HSE06 hybrid DFT run on LaScIn in P4/nmm finished: density of states within about 0.2 eV of the Fermi level = 1.222 states/eV per atom
GGA-PBEsol run on La₂SbSe, (11-20) film, parent-cubic {110} orientation, with a thickness of about 9 Å finished: density of states within about 0.2 eV of the Fermi level = 0.523 states/eV per atom
HSE06 hybrid DFT run on orthorhombic InTeS in Cmcm, orthorhombic finished: density of states within about 0.2 eV of the Fermi level = 0.096 states/eV per atom
HSE06 hybrid DFT run on Ba₂LaAg₆, (10-10) film, film thickness ca. 7 Å, Miller–Bravais indices {11-20} in the hexagonal parent, Cd substitution at the outermost Ag positions (remark: doubtful) finished: density of states within about 0.2 eV of the Fermi level = 0.751 states/eV per atom
GGA-PBEsol run on VMnFeCo in F-43m, (110) surface, 8.0 Å film (remark: doubtful) finished: density of states within about 0.2 eV of the Fermi level = 0.878 states/eV per atom, spin polarisation near the Fermi level = -17.42 %, largest spin moment on one atom = 2.726 μB
GGA-PBEsol run on tetragonal Ta₃Ni₂ in I4/mmm, tetragonal, (110) surface plane, 8.9 Å thick finished: density of states within about 0.2 eV of the Fermi level = 1.125 states/eV per atom
BEEF-vdW run on orthorhombic UCoGe in Pnma, orthorhombic, (010) surface plane, 6.5 Å thick finished: density of states within about 0.2 eV of the Fermi level = 1.444 states/eV per atom, spin polarisation near the Fermi level = 51.65 %, largest spin moment on one atom = 1.816 μB
WC run on tetragonal Mg₅NiZn₄ in P4/mmm, tetragonal, (110) surface plane, 9.0 Å thick finished: density of states within about 0.2 eV of the Fermi level = 0.381 states/eV per atom
GGA-PBEsol run on orthorhombic YRu₂CP in Cmcm, orthorhombic, (100) surface plane, 5.6 Å thick finished: density of states within about 0.2 eV of the Fermi level = 0.709 states/eV per atom
MS-PBEl run on SrNbIr in P4/nmm, (100) surface, 4.5 Å film finished: density of states within about 0.2 eV of the Fermi level = 1.350 states/eV per atom
GGA-PBEsol run on β-Po, (101̄0) surface plane, 8.2 Å thick finished: density of states within about 0.2 eV of the Fermi level = 0.357 states/eV per atom
HSE06 hybrid DFT run on trigonal Sr₂NiCu₃Si₂ in P3m1, trigonal, (112̄0) surface plane, 4.1 Å thick finished: density of states within about 0.2 eV of the Fermi level = 0.430 states/eV per atom
optB88-vdW run on tetragonal SrRhGa in P4/nmm, tetragonal finished: density of states within about 0.2 eV of the Fermi level = 0.280 states/eV per atom
r2SCAN meta-GGA run on Li₂CdSb, (110) film, around 7 angstroms thick, outermost cadmium swapped out for thallium finished: density of states within about 0.2 eV of the Fermi level = 0.104 states/eV per atom
SOGGA run on ZrMnGe, (001) film, about 14 Å thick (on the ordered crystal's own axes) finished: density of states within about 0.2 eV of the Fermi level = 0.808 states/eV per atom, spin polarisation near the Fermi level = -1.44 %, largest spin moment on one atom = 1.487 μB
r2SCAN meta-GGA run on monoclinic RhCo in P2/m, monoclinic, (001) surface plane, 12.6 Å thick finished: density of states within about 0.2 eV of the Fermi level = 1.022 states/eV per atom, spin polarisation near the Fermi level = -45.52 %, largest spin moment on one atom = 2.135 μB
rev-vdW-DF2 run on InBiO2, (10-10) film, about 9 Å thick (on the ordered crystal's own axes) finished: density of states within about 0.2 eV of the Fermi level = 0.197 states/eV per atom
r2SCAN meta-GGA run on tetragonal La₂Rh₂Pd in P4/mbm, tetragonal finished: density of states within about 0.2 eV of the Fermi level = 0.423 states/eV per atom
HSE06 hybrid DFT run on WPd4 in I4/m, (001) surface, 5.7 Å film finished: density of states within about 0.2 eV of the Fermi level = 0.596 states/eV per atom
r2SCAN meta-GGA run on TiNb2Ru6Al3 in Immm, (001) surface, 19.4 Å film finished: density of states within about 0.2 eV of the Fermi level = 0.368 states/eV per atom
r2SCAN+rVV10 run on monoclinic MnAsSe₄ in C2/m, monoclinic finished: density of states within about 0.2 eV of the Fermi level = 0.320 states/eV per atom, spin polarisation near the Fermi level = -0.93 %, largest spin moment on one atom = 3.272 μB
GGA-PBEsol run on tetragonal TaMo in I4/mmm, tetragonal, (110) surface plane, 4.8 Å thick finished: density of states within about 0.2 eV of the Fermi level = 1.103 states/eV per atom
r2SCAN+SOC run on tetragonal Sc₃Zn₂Ga in P4/mmm, tetragonal, (110) surface plane, 4.7 Å thick finished: density of states within about 0.2 eV of the Fermi level = 1.198 states/eV per atom
r2SCAN+rVV10 run on rhombohedral CoNi₂Al₄ in R3̄m, rhombohedral, (0001) surface plane, 19.4 Å thick finished: density of states within about 0.2 eV of the Fermi level = 0.178 states/eV per atom
r2SCAN+SOC run on orthorhombic BaAgSi in Immm, orthorhombic, (100) surface plane, 8.9 Å thick (remark: doubtful) finished: density of states within about 0.2 eV of the Fermi level = 0.664 states/eV per atom
r2SCAN+D3(BJ)-ATM run on L10 VIr in P4/mmm, tetragonal, (101) surface plane, 4.4 Å thick (remark: doubtful) finished: density of states within about 0.2 eV of the Fermi level = 1.143 states/eV per atom
r2SCAN meta-GGA run on hexagonal SrPd₂Al in P6₃/mmc, hexagonal finished: density of states within about 0.2 eV of the Fermi level = 0.406 states/eV per atom
GGA-PBEsol run on Ti3N in R-3c, (10-10) surface, 7.3 Å film finished: density of states within about 0.2 eV of the Fermi level = 0.956 states/eV per atom
r2SCAN meta-GGA run on B2 MgTb, (110) surface plane, 8.0 Å thick finished: density of states within about 0.2 eV of the Fermi level = 1.874 states/eV per atom, spin polarisation near the Fermi level = -51.75 %, largest spin moment on one atom = 6.231 μB
DFT-LDA run on rhombohedral Pt₃Te₈ in R3̄, rhombohedral, (0001) surface plane, 10.8 Å thick finished: density of states within about 0.2 eV of the Fermi level = 0.438 states/eV per atom
GGA-PBEsol run on TaAlSi, (0001) film, around 11 angstroms thick, outermost aluminum swapped out for indium finished: density of states within about 0.2 eV of the Fermi level = 0.494 states/eV per atom
SCAN+rVV10 run on monoclinic Ti₃Al₇ in C2/m, monoclinic, (110) surface plane, 15.0 Å thick finished: density of states within about 0.2 eV of the Fermi level = 0.460 states/eV per atom